DFT results

Q: What does SevenNet-0 (machine-learned potential) give for Zr2AgZn6 (#191)?
A: The energy of formation is -0.21 eV per atom.

Task: estimate the HSE06 hybrid DFT result for Ti substituting for Hf (TiHf) in HfZrZn4 (#216) (1 in every 4 substituted).
Answer: substitution energy -1.48 eV

Q: What does HSE06 hybrid DFT give for BaRu2O8 (110) (#12) (slab thickness = 14.1 Å) (remark: doubtful: it includes the strain energy of another functional's geometry)?
A: The surface energy is 0.00 J/m².

Q: What does HSE06 hybrid DFT give for K2MgC2O6 (#166)?
A: The calculated widest gap near the Fermi level is 6.143 eV and the calculated gap between filled and empty levels is 6.143 eV.

Task: estimate the GFN1-xTB (tight binding) result for Cu2HgBr3I (P1).
Answer: calculated widest gap near the Fermi level 2.601 eV and calculated gap between filled and empty levels 2.601 eV

Task: estimate the HSE12s result for W substituting for Sn (WSn) in stannite Cu2CdSnSe4 (#121) (1 in every 4 substituted).
Answer: calculated widest gap near the Fermi level 0.687 eV, calculated gap between filled and empty levels 0.687 eV, net spin moment of the cell 2 μB and largest spin moment on one atom 1.353 μB
As measured, undoped Cu2CdSnSe4 (tetragonal, I-42m) has a band gap of 0.89 eV.

Task: estimate the DFT (PBEsol) result for Te substituting for Sb in Cs2TlSb (Imm2) (1 in 9).
Answer: substitution energy -0.98 eV

Q: What does DFT (PBEsol) give for a (110) slab of Y4RuCu3 (thickness ≈ 7 Å, Mn substituted for the outermost Cu)?
A: The mean distance to the nearest neighbour is 2.868 Å, the height between the outermost atoms is 4.905 Å and the distance from a replaced site to the nearest atom of the rest of the film is 2.776 Å.

Q: What does PET-OMat-S (machine-learned potential) give for a neutral S vacancy (Vac_{S}) (site 2 of 10) in V3S5 (#1) (V-rich limit, 32-atom supercell)?
A: The defect formation energy is 1.29 eV.

Q: What does HSE06 hybrid DFT give for a freestanding sheet of Tl2HfSe3 (#11) (1 monolayer)?
A: The electron affinity is 2.92 eV.

Q: What does r2SCAN meta-GGA give for S substituting for O (SO) in Sr2MgRhO6 (#148) (1 in every 18 substituted) (remark: not the ground state)?
A: The lattice constant a is 5.619 Å, the lattice constant c is 13.89 Å, the mean distance from the doped site to its 2 nearest neighbours is 2.370 Å and the change in volume per atom is 4.169 %.

Q: What does r2SCAN meta-GGA give for As substituting for Si in YSi2 (P6/mmm) (6.25% As)?
A: The lattice constant a is 4.111 Å, the lattice constant c is 3.968 Å, the mean distance from the doped site to its 3 nearest neighbours is 2.484 Å and the change in volume per atom is 1.184 %.

Q: What does PET-MAD-S 1.6 (machine-learned potential) give for CsNaPo (100) (#129) (slab thickness = 10.7 Å)?
A: The surface energy is 0.30 J/m².

Task: estimate the r2SCAN meta-GGA result for Au6CuIn3 (#148).
Answer: lattice constant a 11.89 Å and lattice constant c 9.270 Å

Task: estimate the SCAN+rVV10 result for Ag4Cd2SnPbTe8 (#38) (remark: doubtful: it includes the strain energy of another functional's geometry).
Answer: energy of formation -0.15 eV per atom

Task: estimate the PBEsol+D3 result for a sheet of Ga2SeS.
Answer: ionization potential 5.79 eV

Task: estimate the HSE06 hybrid DFT result for P substituting for S (site 2 of 2) in Cd5OS4 (I-4m2) (1 in 12).
Answer: calculated widest gap near the Fermi level 0.854 eV, calculated gap between filled and empty levels 0.854 eV, net spin moment of the cell 1 μB and largest spin moment on one atom 0.444 μB

Q: What does GW (G0W0@r2SCAN) give for Sr2SiO4 (010) (#70) (slab thickness = 5.1 Å)?
A: The calculated band gap is 5.48 eV.

Q: What does HSE06 hybrid DFT give for Sc substituting for Ti in K2TiAs2 (Ibam) (1 in 6)?
A: The calculated widest gap near the Fermi level is 0.986 eV and the calculated gap between filled and empty levels is 0.000 eV.

Task: estimate the MS2 result for InGa2Al2B3P8 (#3).
Answer: volume 17.2 Å³ per atom

Task: estimate the DFT (PBEsol) result for Y3NiCu2Al3 (10-10) (#189) (slab thickness = 6.0 Å) (remark: doubtful).
Answer: density of states within about 0.2 eV of the Fermi level 0.964 states/eV per atom

Task: estimate the MGGAC result for Sc5Pt4Sn (101) (#123) (slab thickness = 12.8 Å).
Answer: work function 3.83 eV

Task: estimate the r2SCAN meta-GGA result for the neutral H interstitial (H_{i}) in SrAlSi2 (#164) (calculated in a cell of 32 atoms).
Answer: largest shift of a host atom 0.197 Å

Q: What does r2SCAN meta-GGA give for neutral antisite Mg on the Ga sublattice (MgGa) in SrMgGaGe2 (#119) (25-atom cell, chemical potentials of the pure elements)?
A: The defect formation energy is -0.24 eV.